Computed values

tetragonal FeRh₂In (P4/mmm), at 6 GPa; SCAN; magnetization M: 1.15 μ_B/atom
orthorhombic RhPdAg₄ (Pmmm); PBEsol+SOC; magnetization M: 0.09 μ_B/atom